Calculated properties

DFT (r2SCAN) gives wurtzite Al0.75Sc0.25N with La on 8.33% of the cation sites (stress-free, one quasi-random Al32Sc12La4N48 cell) a low-frequency dielectric constant for E ⊥ c, clamped cell of 10.85 and an ε_∥(0) for E ∥ c at fixed strain of 14.78. DFT (r2SCAN) predicts that the asymmetric 48.2° grain boundary (5 -7 1)/(-1 -1 1) (Σ15) in bcc Mo (remark: not checked against measurements) has a grain boundary energy of 2.16 J m-2. RPBE//r²SCAN+rVV10 predicts that the reaction NH3(g) → N(surface) + 3/2 H2(g) on initially bare Al(110), after adsorbing 1.1 N per nm² (0.90 nm² cell) (remark: r2SCAN+rVV10 missed its lab check) has a mean differential reaction energy over the range from zero to this coverage of 0.11 eV. r²SCAN ΔSCF on HSE06 geometries predicts that the mean line of the regular Ga atoms inside the β-Ga2O3 in a stack of a-SiO2 on (010)-oriented β-Ga2O3 (remark: one small model of the interface) has a difference of the Ga 2p binding energy from that of gaseous GaCl3 (the solid's counted from the valence band maximum of β-Ga2O3, and the gas's from the vacuum level) of -10.77 eV. RPBE//rev-vdW-DF2 gives the decomposition of adsorbed Ta(NH2) to adsorbed Ta(NH) and adsorbed H on the nitrogen-terminated (10-11) face of ε-TaN an E_TS − E_IS, with the adsorbed reactant as initial state of 1.01 eV. transition-state theory on r²SCAN+rVV10 predicts that the ligand transfer F* + Sn(acac)2 → acac* + SnF(acac), which hands acac to a top Si atom (originally bonded to 3 N and 1 F) on β-Si3N4(0001) at a coverage of 6.0 F nm⁻² plus 6.0 NH nm⁻² (lateral cell area of 1.50 nm²) (remark: this method missed its lab check on barriers; a lower path may exist) has a log10(k/s⁻¹) from the adsorbed state at 150 °C of -11.3, a log10(k/s⁻¹) from the adsorbed state at 250 °C of -6.7 and a log10(k/s⁻¹) from the adsorbed state at 350 °C of -3.5. HISS predicts that a Si dangling bond (backed by three Si) near the interface of Al2O3 on Si(001) (0.5 Å into the Si from interface 2, the lower (001) face of Si against Al2O3, total charge 0, reaction: Si• + HF → Si-F + H) (remark: one path at one site in one model; the released atom ends up bonded, not free; an end point may not be fully relaxed; the path dips below its start; not checked against measurements) has a formation energy of the initial state from the neutral dangling bond and gas-phase HF of -0.28 eV. rev-vdW-DF2//r²SCAN+rVV10 predicts that WOCl4 adsorbed on Si(100)-(2×1), with one OH and one H on each dimer, and every OH on the same side of the row (coverage 0.85 per nm², intact) (remark: not checked against measurements; the gap nearly closes, so it's sensitive to the cell and method) has an adsorption energy E_ads (negative = exothermic) of -1.11 eV.